Computed values

- Bi (0001) on a KZnF3 (110) substrate: r2SCAN+rVV10 shortest distance across 3.12 Å, interface dipole 0.0304 eV
- Co2MnAl (100) on a WSe2 (0001) substrate: r2SCAN+rVV10 shortest distance across 2.33 Å, interface dipole 0.117 eV
- LaRh2 (110) on a Sr3BiN (110) substrate: r2SCAN+rVV10 shortest distance across 2.01 Å, interface dipole 2.33 eV
- cubic ZnS (110) on a CuRhO2 (10-14) substrate: r2SCAN+rVV10 shortest distance across 1.84 Å
- Ni3S2 (10-11) on a CaP (10-10) substrate: r2SCAN+rVV10 shortest distance across 2.20 Å, interface dipole 1.62 eV
- PrMg (110) on an AlP (110) substrate: r2SCAN+rVV10 shortest distance across 2.71 Å, interface dipole -1.14 eV
- Ru (0001) on a Bi2Al4O9 (010) substrate: r2SCAN+rVV10 shortest distance across 2.35 Å, interface dipole 1.80 eV
- CoSi (110) on a BaHBr (001) substrate, coincidence cell 2: r2SCAN+rVV10 shortest distance across 2.75 Å, interface dipole 0.441 eV
- Nb (111) on a Na2S (111) substrate: r2SCAN+rVV10 shortest distance across 2.61 Å, interface dipole 2.49 eV
- I41/amd Sn(101) on R-3m RbLuO2(10-14), fit 3: r2SCAN+rVV10 shortest distance across 2.24 Å, interface dipole 2.69 eV
- I4/mcm Zr2Ni(211) on R-3m KHoS2(0001): r2SCAN+rVV10 shortest distance across 3.52 Å, interface dipole 1.97 eV
- Nb3Ge (100) on a Bi2TeO6 (010) substrate: r2SCAN+rVV10 shortest distance across 1.93 Å, interface dipole -1.71 eV
- Au (100) on a Na3AgO2 (110) substrate: r2SCAN+rVV10 shortest distance across 2.15 Å, interface dipole 2.54 eV
- Au (100) on an InGaP2 (100) [zincblende (110)] substrate, coincidence cell 3: r2SCAN+rVV10 shortest distance across 2.37 Å, interface dipole 0.477 eV
- Cu2SnTe3 (010) on a PtO2 (010) substrate: r2SCAN+rVV10 shortest distance across 1.93 Å, interface dipole -2.32 eV
- LiZn (111) on an AlGa3N4 (010) [wurtzite (11-20)] substrate: r2SCAN+rVV10 shortest distance across 1.82 Å, interface dipole -1.61 eV
- Al (111) on a trigonal Pr2O3 (0001) substrate: r2SCAN+rVV10 shortest distance across 1.82 Å, interface dipole 1.14 eV
- Ir (100) on a Sr3Ti2O7 (001) substrate: r2SCAN+rVV10 shortest distance across 2.19 Å, interface dipole 3.93 eV
- YPd3 (110) on a Mg2Ge (110) substrate, coincidence cell 3: r2SCAN+rVV10 shortest distance across 2.37 Å, interface dipole 0.558 eV
- P6/mmm HfB2(0001) on F-43m ErAuSn(110): r2SCAN+rVV10 shortest distance across 2.82 Å, interface dipole 0.841 eV
- MoSi2 (101) on a Pr2O2Te (101) substrate: r2SCAN+rVV10 shortest distance across 2.96 Å, interface dipole 2.05 eV
- Au (110) on a Li3NbO4 (110) substrate, coincidence cell 2: r2SCAN+rVV10 shortest distance across 2.20 Å, interface dipole 1.04 eV
- NiTe2 (0001) on an AcCl3 (10-10) substrate: r2SCAN+rVV10 shortest distance across 3.20 Å, interface dipole -0.171 eV
- Al (111) on a CaTiO3 (001) substrate, coincidence cell 4: r2SCAN+rVV10 shortest distance across 1.80 Å, interface dipole 0.521 eV
- YPd3 (111) on a MoSe2 (0001) substrate: r2SCAN+rVV10 shortest distance across 2.62 Å, interface dipole -0.318 eV
- P4/mmm CoPt(001) on F-43m AlSb(100): r2SCAN+rVV10 shortest distance across 2.41 Å, interface dipole -0.00818 eV
- cubic NbN (100) on a Si3Ge (112) [diamond structure (110)] substrate: r2SCAN+rVV10 shortest distance across 2.61 Å, interface dipole -2.06 eV
- P63/mmc Zr(10-10) on P21/m HfSe3(001): r2SCAN+rVV10 shortest distance across 2.54 Å, interface dipole -0.924 eV
- β-W (100) on a triclinic HfZrO4 (001) [baddeleyite (001)] substrate: r2SCAN+rVV10 shortest distance across 2.00 Å, interface dipole 0.555 eV
- Pt (110) on a rhombohedral BaTiO3 (11-20) substrate: r2SCAN+rVV10 shortest distance across 1.99 Å, interface dipole 1.04 eV
- ScPt (110) on a MoSe2 (0001) substrate: r2SCAN+rVV10 shortest distance across 2.71 Å, interface dipole -0.709 eV
- Rb2CaH4 (001) on a SiO2 (001) (I-42d) substrate: r2SCAN+rVV10 shortest distance across 1.47 Å